Compound, Symmetry, Case, Functional, Remark, Result
a-SiO_x with x = 1.75 (simulation cell: Si40O70), -, "reaction Si-O + HBr → Si-Br + H-O of one molecule with one Si-O bond, attack at the Si of one SiO4 unit, 1.62 Å bond taken as typical, leaving O shared by 2 Si with a bridging angle of 127°", transition-state theory on r2SCAN+rVV10, "not checked against measurements; the glass is a bond-switching model; may be several orders of magnitude too high; rough, as the saddle's unstable mode wasn't resolved; the attacked bond doesn't fully break; no tunnelling or back reaction", "log10 of the rate constant in s⁻¹ (once the molecule is beside the bond, 25 °C) -19.1; log10 of the rate per bond in s⁻¹ (in equilibrium with the gas at 1 bar, 25 °C) -24.6"
Fe_2/1T-SnS2 (monolayer), -, "most stable structure found, including reactions with the surface", r2SCAN+rVV10, "this method missed its lab check; an atom lies within the surface; it reacts with the surface, and a lower structure may well be missing; its magnetic state differs between methods", binding energy per atom against isolated adatoms (positive if bound) 0.19 eV; energy per atom relative to the bulk metal 1.00 eV; binding energy per atom against free atoms (positive if bound) 3.89 eV
"hydroxylated wurtzite ZnO(0001), with 5.6 bridging OH per nm²", -, "ordered monolayer of the aminosilane C8H21NSi (O-H* + R-SiMe2(NMe2) → O-SiMe2R* + HNMe2, R = butyl), 2.77 molecules per nm², 1 per cell", r2SCAN+rVV10 on rev-vdW-DF2 geometries, this kind of calculation missed its lab check; the polar slab has an unscreened field; such changes were mostly too negative, "change in work function on coating (the step in the vacuum level, with no band bending) 0.84 eV"
antipolar orthorhombic (Pbca) HfO2 with Nd on 6.25% of the cation sites and compensating vacancies on 1.56% of the O sites, -, "clamped to the polar phase's (111) plane at 0% biaxial strain, in its own lowest orientation, one quasi-random Hf30Nd2O63 cell", r2SCAN+rVV10, -, effective coordination number of Nd 6.5; mean bond length of Nd 2.342 Å; effective coordination number of Hf 6.7; mean bond length of Hf 2.132 Å; effective coordination number of O 3.4; mean bond length of O 2.137 Å
gaseous Cr(CO)4(NMe3)⁻, -, "doublet, anion of: tetracarbonyl(trimethylamine)chromium", ωB97X-D3(BJ), -, zero-point energy 4.266 eV
the reaction Si(CH3)2* → SiCH3* + CH3* on Pt(111), -, -, optB88-vdW//rev-vdW-DF2, the same calculation in rev-vdW-DF2 missed its lab check, activation barrier from the adsorbed reactant 0.47 eV
SiO2/4H-SiC(11-20) interface, -, O atom (bonded to 2 Si at 1.63 Å with an angle of 131°; 2.2 Å from the defect's centre; 0.8 Å into the 4H-SiC from the interface) at a Si vacancy (charge -1; spin moment 1 μB; 2.2 Å into the 4H-SiC from the interface) in a stack, HSE06 ΔSCF, atoms' shifts narrowly missed their lab check; one small model of the interface; the mean of any spin-split line; includes a wider rearrangement of the stack; atoms move off their sites; includes this model's interface dipole, core-level O 1s binding-energy shift (relative to the mean line inside the amorphous SiO2 without the defect) -1.40 eV
Ta–O bond cleavage in TaO(OH)2-OTaO(OH)2 (a cluster model of Ta2O5) by OH⁻ in aqueous solution, -, "no extra explicit H2O, [etchant] = 1 M, hydrolytic pathway", ωB97M-V/C-PCM//B3LYP-D4, "this method missed its lab check; rough, as its top isn't a saddle; the metal has fewer neighbors than in many solids, so may react far more easily than its film; the metal may hold too few waters; with so few waters the barrier may be far off; ωB97M-V's barriers on metals are below measured ones; forms with a further bridge, which can be much lower, were left out", "Gibbs energy barrier at 25 °C (largest rise from the reactants or any minimum reached first) 91.8 kJ/mol; log10 of the Eyring rate per bond in s⁻¹ (25 °C, 1 mol/L of etchant) -3.3"
zincblende GaAs, -, "O_As-Si_Ga associate, charge 0, Cs symmetry, local vibrational mode: the 4th highest of 4", r²SCAN, -, harmonic wavenumber 321 cm-1; harmonic wavenumber (³⁰Si in place of ²⁸Si at the defect's Si) 314 cm-1; harmonic wavenumber (¹⁸O in place of ¹⁶O at the defect's O) 318 cm-1
monoclinic ZrO2, P21/c, "Nb on Zr's site next to a vacancy of O, charge 0, spin 1/2, on the O site with 4 Zr at a mean 2.21 Å, about C1 symmetry, nucleus: Zr with 6 O at 2.04 to 2.25 Å, 3.46 Å from the atom with the most spin", r2SCAN on HSE06 geometries, hardly checked against measurements for such a metal; the isotropic part is numerically unsure by about 3 MHz; the isotropic part lacks core polarization; in a test radical the isotropic part was over 25% off the all-electron value, isotropic ⁹¹Zr hyperfine coupling a 5.65 MHz
amorphous In-Ga-Zn oxide (In:Ga:Zn = 3:2:1), -, "O atom (bonded to 1 In, 1 Ga and 1 Zn; 2.54 Å from the defect) at an O vacancy holding two H (charge 0; as two H on metals; the missing O was bonded to 2 In, 1 Ga and 1 Zn; nearest metals Zn at 1.7 Å, Ga at 2.0 Å, In at 2.8 Å, In at 2.8 Å and In at 3.2 Å)", r²SCAN, such values missed their lab check; a learned potential made the glass; includes a lasting rearrangement of the glass, quadrupole coupling C_Q of ¹⁷O 3.51 MHz; field-gradient asymmetry η 0.42
gas-phase formation of Mo(CH3O)2Cl3 and HCl from Mo(CH3O)Cl4 and CH3OH by protonolysis, -, -, PW6B95-D3(BJ)//ωB97X-D3(BJ), the same calculation in ωB97M-V missed its lab check on activation energies, "activation enthalpy at 298 K (from separated reactants, doublet path) -11.1 kJ/mol"
gas-phase protolysis TiCpCl3 + N2H4 → Ti(NH2NH)Cl3 + CpH, -, -, transition-state theory with Eckart tunneling on r2SCAN-D4//ωB97X-D3(BJ), the same calculation in ωB97M-V missed its lab check on rates, "log10 of the rate constant in cm³ molecule⁻¹ s⁻¹ (100 °C, high-pressure limit) -24.8; log10 of the rate constant in cm³ molecule⁻¹ s⁻¹ (200 °C, high-pressure limit) -23.0; log10 of the rate constant in cm³ molecule⁻¹ s⁻¹ (300 °C, high-pressure limit) -21.7; log10 of the rate constant in cm³ molecule⁻¹ s⁻¹ (400 °C, high-pressure limit) -20.7"
single Co adatom on single-layer WSe2 with its in-plane lattice constant expanded by 3% in both directions, -, -, PBEsol, "the same calculation in r2SCAN+rVV10 missed its lab check on metal adatoms; the adatom is metastable, as it's lower once it enters or rearranges the surface", adsorption energy from the free atom (negative if bound) -2.839 eV
reaction AlCpCl* → Al(Cp)* + Cl* on Al/Rh-terminated RhAl(110), -, -, harmonic transition-state theory on RPBE//rev-vdW-DF2, "an adsorbate's ring lies on the surface, and has nearly left its metal", log10 of the forward rate constant in s⁻¹ (200 °C) 11.6; log10 of the forward rate constant in s⁻¹ (300 °C) 12.1; log10 of the forward rate constant in s⁻¹ (400 °C) 12.4
"Sr:ZrO2 in the antipolar Pbca phase, 6.25 cation% Sr, with compensating V_O on 3.12% of O sites", -, "εxx = εyy = 0% referred to the polar phase's (001) plane, this phase's own lowest-energy orientation, one SQS realization, Zr30Sr2O62", PBEsol, not checked against measurements, energy relative to the polar Pca21 film -21.3 meV per formula unit
gaseous RuF2(OH), -, name: difluoro(hydroxo)ruthenium, binary-encounter-Bethe (BEB) theory on Hartree-Fock orbitals with an ωB97M-V threshold, not checked against measurements, total electron-impact ionization cross section at 12 eV 0.0523 Å²; total electron-impact ionization cross section at 15 eV 0.275 Å²; total electron-impact ionization cross section at 20 eV 1.37 Å²
aqueous cleavage of the Ge-Ge bond of GeH3-GeH3 (a cluster model of germanium) by water (helped by H3PO4), -, "3 additional explicit water molecules, 1 M etchant, direct pathway without adduct formation", ωB97M-V/SMD//B3LYP-D4, this method missed its lab check, "Gibbs energy of the reactant complex relative to the separated reactants (25 °C) 22.8 kJ/mol; Gibbs energy of the first transition state relative to the separated reactants (Ge-O forms, Ge-Ge breaks and H transfer, 25 °C) 177.1 kJ/mol; Gibbs energy of the intermediate relative to the separated reactants (with the bond broken and a new group on the center, 25 °C) 173.4 kJ/mol; Gibbs energy of the second transition state relative to the separated reactants (2 H transfers, 25 °C) 174.9 kJ/mol; Gibbs energy of the product complex relative to the separated reactants (25 °C) 39.5 kJ/mol"
zinc-blende ZnSe, F-43m, "vacancy of Se, net spin 1 μB at charge +1 and 0 μB at charge 0", r²SCAN, one charge is never the lowest (negative U); from an extrapolated curve; such values missed their lab check, "relaxation energy (charge +1, from the geometry of charge 0) 1.19 eV"
Ca-Ge co-doped wurtzite AlN with 16.7% Ca and 16.7% Ge on the cation sites, -, "0 GPa, one Al32Ca8Ge8N48 quasirandom supercell, spatially uniform +P to −P switching through P6_3/mmc", HSE06 on r2SCAN+rVV10 geometries, not checked against measurements, switching barrier 302.7 meV per formula unit
amorphous 10:1:1 indium-gallium-zinc oxide, -, "O atom (bonded to 3 In and 1 Zn; 2.86 Å from the defect) at an O vacancy with one H 2.5 Å away (charge -1; as H on metal; the missing O was bonded to 2 In and 1 Ga; the metals nearest to the vacant site are In at 1.4 Å, Ga at 1.6 Å, In at 2.2 Å, In at 3.2 Å and In at 3.5 Å)", r²SCAN, "not checked against measurements; a learned potential made the glass; metals trap two of the electrons, and in HSE06 such forms are almost never as stable as charge +1; without the cell's charged background, about 0.2 eV higher per unit of positive charge; with the core hole its sign may differ", initial-state O 1s binding-energy shift (relative to its element's mean in the defect-free film) 0.21 eV; initial-state O 1s binding-energy shift (relative to the same atom without the defect) 0.18 eV
interstitial N atom in the subsurface layers of the Si/Ti-terminated Ti5Si3(0001) slab, -, "most stable subsurface site within 2.15 Å of the surface, 2.1 N per nm²", rev-vdW-DF2, -, largest displacement of a host atom 0.15 Å; strain energy of the host lattice 0.20 eV
gaseous AsH2(NMe2), -, name: (dimethylamino)arsine, binary-encounter-Bethe (BEB) theory on G0W0 levels//ωB97X-D3(BJ), not checked against measurements, "electron-impact ionization rate coefficient (Maxwellian electrons, kT = 2 eV) 4.6e-16 m³/s; electron-impact ionization rate coefficient (Maxwellian electrons, kT = 3 eV) 3.3e-15 m³/s; electron-impact ionization rate coefficient (Maxwellian electrons, kT = 5 eV) 2e-14 m³/s; electron-impact ionization rate coefficient (Maxwellian electrons, kT = 10 eV) 9.9e-14 m³/s"
Co, P63/mmc, "under a constant hydrostatic tension of 2 GPa, in tension along [0001], other stresses relaxed, stress and strain counted from the hydrostatic state", PBEsol, -, true tensile stress (at 1% tensile strain) 3.82 GPa; true tensile stress (at 2.5% tensile strain) 9.23 GPa; true tensile stress (at 5% tensile strain) 16.9 GPa; true tensile stress (at 7.5% tensile strain) 23.2 GPa; true tensile stress (at 10% tensile strain) 28.3 GPa